Formula  Symmetry  System  Method  Remark  Result
LaAgO  #129  (100) slab, 10.0 Å slab  DFT (LDA)  -  E<sub>vac</sub> − E<sub>CBM</sub> 2.63 eV
NbTeI<sub>3</sub>  #13  nanosheet, number of layers: 1  r2SCAN+D3(BJ)  doubtful  hole conductivity effective mass (directional harmonic mean) 1.524 m0
Hf<sub>2</sub>AlGe<sub>4</sub>  #115  Zr atom occupying a Hf lattice site, 1 out of 8  HISS  -  density of states within about 0.4 eV of the Fermi energy 0.222 states/eV per atom
NaLiSiH<sub>6</sub>  #149  neutral Li vacancy, calculated in a cell of 72 atoms  TASK  -  total magnetization of the cell 1 Bohr magnetons; largest single-site spin moment (m<sub>max</sub>) 0.032 Bohr magnetons
KAuO2  Cmcm  (100) surface, 6.5 Å film  r2SCAN+D4  -  E<sub>vac</sub> − E<sub>CBM</sub> 2.95 eV
Mg2Pd6B  Fm-3m  -  PET-OMat-S (machine-learned potential)  -  B<sub>0</sub> 137 GPa
ordered W<sub>0.75</sub>Mo<sub>0.25</sub>S<sub>0.75</sub>Te<sub>1.25</sub>  #1  -  DFT-HSE06  -  theoretical maximum gap around the Fermi energy 0.900 eV; theoretical highest occupied to lowest unoccupied eigenvalue gap 0.900 eV
CaScCu<sub>2</sub>Ge<sub>2</sub>  #164  -  DFT-r2SCAN  -  density of states within about 0.2 eV of the Fermi energy 0.397 states/eV per atom
ScBiTe<sub>3</sub>  -  neutral Sc-on-Bi antisite defect in a sheet, calculated in a cell of 35 atoms  DFT-HSE06  doubtful  E<sub>vac</sub> − E<sub>VBM</sub> 6.48 eV
CdIn2O4  I41/amd  Ag substituting for Cd, 1 in 4  DFT (LDA)  doubtful: it includes the strain energy of another functional's geometry  substitution energy 3.19 eV
BaScAuS<sub>3</sub>  #63  (110) slab, 11.3 Å slab  HISS  -  E<sub>vac</sub> − E<sub>VBM</sub> 5.90 eV
H<sub>2</sub>InAsO<sub>5</sub>  #2  Cd atom occupying an In lattice site, 1 out of 4  DFT (LDA)  doubtful: it includes the strain energy of another functional's geometry  substitution energy 3.38 eV